[r2SCAN with spin–orbit coupling] MoSi2-type Au2Al, crystal structure from r2SCAN (remark: the lattice has imaginary phonons at 295 K in one or more functionals): mean Fermi velocity = 12.6 ×10⁵ m/s
[transition-state theory on r2SCAN+rVV10] N monomer on monolayer MoS2 (remark: this method missed its lab check on barriers; the adatom is metastable, as it's lower once it enters or rearranges the surface): rate per path of hopping in the easiest direction (25 °C) = 9.9e-08 s⁻¹, rate per path of hopping in the easiest direction (100 °C) = 0.00085 s⁻¹, rate per path of hopping in the easiest direction (250 °C) = 26 s⁻¹, rate per path of hopping in the easiest direction (400 °C) = 8200 s⁻¹
[ωB97M-V//ωB97X-D3(BJ)] gaseous SnCl3(OSiH3), name: trichloro(siloxo)tin (remark: the ion is at best metastable): change in the cation's energy on relaxing from the neutral's geometry = -0.74 eV
[r2SCAN+rVV10] HfSiO4 in the amorphous state, reaction Hf-O + H2 → Hf-H + H-O of one molecule with one Hf-O bond, one typical site: 2.24 Å bond, attacked Hf with 6 O neighbors, leaving O with 1 Si and 2 Hf neighbors, angles to the bond 104° and 127° (remark: this method missed its lab check on reaction energies; a learned potential made the glass; other bonds change too; the search is unsure in glasses with a metal; the attacked bond doesn't fully break): free energy of reaction (each gas at 1 bar, 25 °C) = 1.97 eV, free energy of reaction (each gas at 1 bar, 400 °C) = 2.47 eV, free energy of reaction (each gas at 1 bar, 900 °C) = 3.13 eV
[RPBE//rev-vdW-DF2] the reaction Co(CH3C(O)CHC(CH2)O)(acac)2* → Co(acac)2* + CH3C(O)CHC(CH2)O* on Si-terminated CoSi2(111), acac: acetylacetonate (remark: no saddle, as the path falls straight to the products; the top lies below the separated reactants or products): energy of the proposed path's top above the adsorbed reactant = -0.79 eV
[RPBE//rev-vdW-DF2] surface reaction SiH2F_ads → SiHF_ads + H_ads on C54-type TiSi2(131) terminated by both Si and Ti atoms (axis convention a < b < c) (remark: not checked against measurements): reaction energy (each species adsorbed separately) = 0.14 eV
[RPBE//rev-vdW-DF2] an adlayer of NO on Si-terminated tetragonal MoSi2(112), 1.24 nm² cell (remark: not checked against measurements): mean adsorption energy per adsorbate (negative if bound) (0.8 per nm²) = -1.74 eV
[r2SCAN meta-GGA] N on O's site in amorphous In-Ga-Zn oxide (In:Ga:Zn = 4:1:1), at an O site originally bonded to In at 2.11 Å, In at 2.11 Å, In at 2.11 Å (remark: a learned potential made the glass; not checked against measurements, and a related check on crystals missed; one site in one model; may include the glass's own relaxation): transition level above valence band (+1/-1) = 0.37 eV
[r2SCAN+rVV10] HfCp2Me2 adsorbed on bare α-MoO3(010), coverage 0.77 per nm², intact (remark: partly dissociated, with a bond stretched by over 18%; the gap nearly closes, so it's sensitive to the cell and method; at best metastable, as a reacted form is lower in r2SCAN+rVV10): net Bader charge on the adsorbate = 1.43 e, vacuum level shift on adsorption = -1.76 eV, magnitude of the adsorbate's Hirshfeld spin moment = 0.01 μB
[optB88-vdW//r2SCAN+rVV10] clean W(110), reaction [C5H4N]* + Mo(PhEt)2 → [C5H4N]Mo(PhEt)* + PhEt (Mo(PhEt)2 = bis(ethylbenzene)molybdenum) at a full inhibitor layer of pyridine (bound by pyridine → C5H4N* + ½ H2; 4.7 per nm²), supercell area of 1.48 nm² (remark: not checked against measurements; from a constrained structure, not a true saddle): activation barrier (from the adsorbed state) = 5.23 eV
[LDA on r2SCAN geometries] Al3Sc in Pm-3m, glide on (111) with slip vector 1/6[11-2], interplanar spacing at the slip plane 2.43 Å, 3% tensile strain normal to the slip plane, work against the constant normal stress included (remark: not checked against measurements): unstable stacking fault energy (relaxed only along the normal) = 493 mJ/m², fault energy after the whole slip (relaxed only along the normal) = 446 mJ/m²
[optB88-vdW//rev-vdW-DF2] the reaction CH2C(CH)CH2* → CH2C(C)CH2* + H* on Al-terminated θ-CuAl2(001) (remark: not checked against measurements; the surface itself rearranges): reaction energy (each species adsorbed separately) = 0.41 eV